At the r2SCAN meta-GGA level, Zr6InPb [Fm-3m] shows a V/N of 22 Å³ per atom.

At the r2SCAN meta-GGA level, Na2Sr2MnTe4 [P4_2/mmc] shows a ρ of 4.39 g cm⁻³, a signed distance to the hull of all other phases (positive above) of 38 meV atom⁻¹ and a cohesive energy per atom of 3.41 eV per atom.